Simulation summary

Formula & Space group & Theory & Bulk elastic modulus [GPa] \\
\hline
YAlC & Cmcm & PET-OMAD-S (machine-learned potential) & 99 \\